Ba4Nd4Cd4OF [I-4, tetragonal] by r2SCAN+rVV10 → formation energy per atom -1.04 eV atom⁻¹
HgInGaS4 [I-4, tetragonal] by HSE06+D3 → formation energy per atom -0.63 eV atom⁻¹
Ti3WRu3 [R-3, rhombohedral] by DFT (r2SCAN) → formation energy per atom -0.63 eV atom⁻¹
Tc3Si [P4_2/n, tetragonal] by DFT (r2SCAN) → formation energy per atom -0.30 eV atom⁻¹
NiHg4 [Im-3m, cubic] by r2SCAN+rVV10 → formation energy per atom -0.01 eV atom⁻¹; vs lab value: formation enthalpy -2.4 kcal/mol
CeNiIn2 [Cmcm, orthorhombic] by DFT (r2SCAN) → formation energy per atom -0.47 eV atom⁻¹
Ti26Ta3Nb3N32 [R32, rhombohedral] by DFT (r2SCAN) → formation energy per atom -1.79 eV atom⁻¹
MoTc2Si [P4_2/n, tetragonal] by DFT (r2SCAN) → formation energy per atom -0.26 eV atom⁻¹